Mg3Co2Ga (space group Fd-3m)
functional: DFT-r2SCAN
enthalpy of formation: -0.1 eV atom⁻¹

CaPuF6 (space group R-3m, No. 166)
functional: r²SCAN+U
enthalpy of formation: -4.0 eV atom⁻¹

HfCu4Ag (space group F-43m, No. 216)
functional: DFT-r2SCAN
enthalpy of formation: -0.1 eV atom⁻¹

Hg2MoO3(SeO3) (space group Pbcm)
functional: DFT-r2SCAN
enthalpy of formation: -1.2 eV atom⁻¹